Q: What does r2SCAN+rVV10 give for CF₂ on clean Ta-terminated θ-TaN(0001) (coverage 1.12 per nm², intact) (remark: the surface is metastable, as it has a lower form; at best metastable, as a reacted form is lower in r2SCAN+rVV10)?
A: The closest bonding distance of adsorbate C to surface Ta is 2.08 Å, the closest bonding distance of adsorbate F to surface Ta is 2.23 Å and the largest change in C–F bond distance upon adsorption is 0.170 Å.

Task: estimate the RPBE result for C₂H₄(ads) on clean Ta(110) (coverage 0.81 per nm², intact) (remark: at best metastable, as a reacted form is lower in r2SCAN+rVV10).
Answer: closest bonding distance of adsorbate C to surface Ta 2.29 Å